Computed values

Ag5In7Tl (Imm2), (011) surface / DFT-r2SCAN / E_surf 0.53 J/m^2
Ba3NSb (Pnma), (120) surface / DFT-r2SCAN / E_surf 0.49 J/m^2
Aurivillius-phase BaBi2O9Ta2 (I4/mmm), (105) surface / DFT-r2SCAN (remark: may be polar) / E_surf 1.27 J/m^2
AlInLi2Te4 (C2), (110) surface / r2SCAN+rVV10 / E_surf 0.47 J/m^2